First-principles data

crystal	symmetry	system	method	result
NaAgGa2O4	Pc	(010) surface, slab: large	the study of adsorption in HSE06 (starting from r2SCAN's structures)	H2O adsorption energy (HSE06) -0.84 eV
(001) KGdHfO4 surface	P-421m	-	the study of adsorption in HSE06 (starting from r2SCAN's structures)	H2O adsorption energy (HSE06) -0.84 eV
(101) Cd3(BO3)2 surface	Pnnm	-	the study of adsorption in HSE06 (starting from r2SCAN's structures)	H2O adsorption energy (HSE06) -0.68 eV
LaBi2CuO4Br2	I-4m2	(001) surface, slab: large	the study of adsorption in HSE06 (starting from r2SCAN's structures)	H2O adsorption energy (HSE06) -0.47 eV; NH3 adsorption energy (HSE06) -0.80 eV; H2O adsorption energy minus NH3 adsorption energy with the HSE06 hybrid functional 0.33 eV
(0001) rhombohedral Bi2Se3 surface	-	-	the study of adsorption in HSE06 (starting from r2SCAN's structures)	H2O adsorption energy (HSE06) -0.05 eV
(01-18) Ca3HfP2Se2 surface	R-3m	slab: large	the study of adsorption in HSE06 (starting from r2SCAN+rVV10's structures)	H2O adsorption energy (HSE06) -0.69 eV
(131) Ni3Rh2O6 surface	C2/m	-	the study of adsorption in HSE06 (starting from r2SCAN's structures)	H2O adsorption energy (HSE06) -0.82 eV; NH3 adsorption energy (HSE06) -1.35 eV; H2O adsorption energy minus NH3 adsorption energy with the HSE06 hybrid functional 0.53 eV